Calculated properties

r2SCAN ΔSCF on r2SCAN+rVV10 geometries predicts that an O atom (in C4H10AlO4; bonded to H and O; accepting an H bond from O, donating an H bond to O) of the adsorbed product of the step O-AlMe(OiPr)* + O3 → O-Al(OiPr)(CH2-OOOH)* (earlier: AlMe2(OiPr) monomer binds at O-H and loses Me as CH4) on α-cristobalite SiO2(101) slab with single (Q3) silanols at a coverage of 4.9 nm⁻² (coverage 0.61 per nm²) (remark: its lab check passed, but had no case like this; the product may have lower forms; less sure, as electrons probably drifted into a level that the hole pulls down) has an O 1s core ionization energy (relative to the vacuum level of the surface with no adsorbate, calibrated using one experimental peak) of 539.33 eV, an EB(O 1s) − EB(substrate O 1s) of 1.36 eV and a final-state (screening) contribution to the O 1s binding energy shift from the substrate line of -0.77 eV.